{"formula": "OsSeS", "sg": "Pca21", "xc": "HSEsol", "formation energy [eV/atom]": -0.51}
{"formula": "Heusler Pd2HfSn", "sg": "Fm-3m", "xc": "GGA-PBEsol", "net magnetic moment [μB/atom]": 0.00}
{"formula": "Ca2MgTe3 (calcium magnesium telluride)", "sg": "C2/m", "xc": "DD-RSH-CAM with spin-orbit coupling", "calculated excess of the least direct gap over the band gap by DD-RSH-CAM [eV]": 0.52}
{"formula": "ramsdellite O2Ti", "case": "(110) surface plane, on: cation", "xc": "r²SCAN+U", "adsorption energy of NH3 on a metal or metalloid ion [eV]": -1.58}
{"formula": "Pd3B (palladium boride)", "sg": "P6_322", "xc": "r²SCAN", "bulk modulus [GPa]": 185}
{"formula": "GeO4Si", "sg": "P3_121", "xc": "derived from HSE06, and from the study of self-trapping (r²SCAN+rVV10, with the carrier's self-interaction removed), with any spin-orbit correction", "calculated band gap, with any spin-orbit shift, less the depth of the self-trapped hole's level [eV]": 4.50}
{"formula": "SmPt2Ge (samarium platinum germanide)", "sg": "Pnma", "case": "(211) surface plane", "xc": "LDA", "surface energy [J/m2]": 1.42}
{"formula": "Fe15O16 (iron oxide)", "sg": "P-1", "xc": "r²SCAN+U+rVV10", "shear modulus [GPa]": 56, "Young's modulus [GPa]": 149}
{"formula": "Ba4Cu3O6Se", "sg": "Im-3m", "xc": "r²SCAN+U", "volume [Å³/atom]": 17.3}
{"formula": "MnFe2Sn3", "sg": "Cmmm", "case": "(110) surface", "xc": "r²SCAN", "surface energy [J/m2]": 1.00}
{"formula": "Ti6NiSb6 (titanium nickel antimonide)", "sg": "P31m", "case": "no spin", "xc": "r²SCAN", "volume [Å³/atom]": 20.7}
{"formula": "Zn2NiFe3O8 (zinc nickel iron oxide)", "sg": "C2/m", "xc": "r²SCAN+U", "bulk modulus [GPa]": 183}
{"formula": "WMo2", "sg": "I4/mmm", "xc": "GGA-PBEsol", "density [g/cm³]": 13.46, "energy above competing phases [meV/atom]": 1, "states at Fermi level [per eV per atom]": 0.55}
{"formula": "AlLaO6Te", "sg": "P-31c", "case": "(10-12) surface plane", "xc": "band alignment in G0W0 (on r²SCAN's bands)", "ionisation energy by G0W0 [eV]": 9.23, "electron affinity by G0W0 at the most stable face [eV]": 2.66}
{"formula": "Ge3O20Sn7", "sg": "Cmmm", "xc": "the study of doping limits (r²SCAN, against HSE06's band edges)", "n-type doping limit below the conduction-band bottom [eV]": -1.81}
{"formula": "intermetallic YAu4In5Sn2", "sg": "P-42m", "xc": "GGA-PBEsol", "volume [Å³/atom]": 24.0}
{"formula": "ScPd4P2 (scandium palladium phosphide)", "sg": "P4_2/mnm", "xc": "r²SCAN", "density [g/cm³]": 8.17, "energy above competing phases [meV/atom]": 85, "cohesive energy [eV/atom]": 4.66, "states at Fermi level [per eV per atom]": 0.28}
{"formula": "Sc5ZrN6 (scandium zirconium nitride)", "sg": "C2/m", "xc": "r²SCAN", "net magnetic moment [μB/atom]": 0.00}
{"formula": "Bi6Hf9Te16 (bismuth hafnium telluride)", "sg": "P3", "xc": "r²SCAN+rVV10", "calculated band gap [eV]": 0.00}
{"formula": "Hf2NiRuSb2", "sg": "I-42d", "xc": "r²SCAN", "shear modulus [GPa]": 76, "Young's modulus [GPa]": 196}
{"formula": "O16RbSc3Ta2Te2", "sg": "P2/c", "xc": "r²SCAN", "density [g/cm³]": 5.94, "energy above competing phases [meV/atom]": 87, "cohesive energy [eV/atom]": 5.88}
{"formula": "Zn5In4Ga4S17 (zinc indium gallium sulfide)", "sg": "I-4", "case": "Sb substitutional on S (Sb_S)", "xc": "r²SCAN+rVV10, against HSE06's band edges", "defect's donor level, below the conduction-band bottom [eV]": 1.41, "Sb's acceptor level above the valence-band top [eV]": 1.90, "defect's deepest level, from the nearer band edge [eV]": 1.20}
{"formula": "intermetallic Fe5Pt4Au", "sg": "P4/m", "xc": "r²SCAN", "calculated band gap [eV]": 0.00}
{"formula": "AsSbTe3", "sg": "P3c1", "case": "no spin", "xc": "r²SCAN+rVV10", "volume [Å³/atom]": 31.8}
{"formula": "B2BaS", "sg": "P4/nmm", "xc": "HSE", "calculated least direct gap [eV]": 0.92}
{"formula": "Ba2Sr2Ni8V7MoO32", "sg": "C2", "xc": "r²SCAN+U", "volume [Å³/atom]": 12.1}
{"formula": "KTi6Sb8", "sg": "P6/mmm", "case": "(0001) surface", "xc": "r²SCAN+rVV10", "work function [eV]": 3.38}
{"formula": "MgV3O8", "sg": "P21/c", "xc": "r²SCAN+U", "shear modulus [GPa]": 46, "Young's modulus [GPa]": 120}
{"formula": "F3GaIn5O9Tl", "sg": "P1", "xc": "r²SCAN+rVV10", "density [g/cm³]": 7.41, "energy above competing phases [meV/atom]": 30, "cohesive energy [eV/atom]": 4.45}
{"formula": "KW3Te3 (potassium tungsten telluride)", "sg": "R-3", "xc": "r²SCAN+rVV10", "volume [Å³/atom]": 26.6}
{"formula": "ClPZn2", "sg": "P2_12_12_1", "xc": "HSE", "net magnetic moment [μB/atom]": 0.00}
{"formula": "W4Ga2C3", "sg": "P63/mmc", "xc": "r²SCAN", "density [g/cm³]": 13.56, "energy above competing phases [meV/atom]": 186, "cohesive energy [eV/atom]": 6.67, "states at Fermi level [per eV per atom]": 0.53}